Calculated properties

With MACE-MPA-0 (machine-learned potential), we obtain for the niobium tantalum vanadium germanide Nb2TaVGe2 (space group Immm, no. 71) (constrained to the Zr2TaVGe2 lattice) a B0 of 103 GPa.

With PET-OMat-S (machine-learned potential), we obtain for chromium diarsenide (space group Pnnm, no. 58) (remark: not the ground state) a B0 of 110 GPa.

Calculations on intermetallic SrIn (space group Pm-3m, no. 221) with HSE06 hybrid DFT yield a B0 of 29 GPa.

Calculations on inverse perovskite SnSr3O with AM05 yield a B0 of 47 GPa.

Calculations on intermetallic HfTiRuNi (space group P4mm, no. 99) with PET-OMat-S (machine-learned potential) yield a B0 of 169 GPa.

Calculations on MoCr2AlC2 (space group P63/mmc) with DFT (PBEsol) yield a B0 of 202 GPa.

With PET-OMAD-S (machine-learned potential), we obtain for intermetallic Ti2NbAl5 (space group I4/mmm, no. 139) a B0 of 113 GPa.

Calculations on Mg2HgCdSe4 (space group P31m) with PET-OMat-S+D3(BJ) (machine-learned potential) yield a B0 of 49 GPa.

With PET-OMat-S (machine-learned potential), we obtain for the sodium cobalt rhodium fluoride NaCoRhF6 (space group P312, no. 149) a B0 of 38 GPa.

Calculations on CSi4 (space group I4_1/amd, no. 141) with PET-MAD-S 1.6 (machine-learned potential) yield a B0 of 117 GPa.

With DFT (PBEsol), we obtain for Ga4Al2As3Bi3 (space group P3m1, no. 156) (constrained to the Ga4Al2As3Sb3 lattice) a B0 of 65 GPa.

With PET-OMat-S (machine-learned potential), we obtain for the calcium samarium palladium arsenide CaSmPd2As2 (space group P-3m1, no. 164) a B0 of 77 GPa.

With r2SCAN meta-GGA, we obtain for intermetallic Hf5IrGa2 (space group I4/mmm, no. 139) a B0 of 135 GPa.

Calculations on RbTlSc2S4 (space group P-6m2) with HSE06 hybrid DFT yield a B0 of 53 GPa.

Calculations on intermetallic Ta3Au (space group Cmmm, no. 65) (pressurized to 8 GPa) with PET-OMat-S (machine-learned potential) yield a B0 of 224 GPa.

Calculations on MgCu2SiS4 (space group I-42m) with PET-OMat-S (machine-learned potential) yield a B0 of 76 GPa.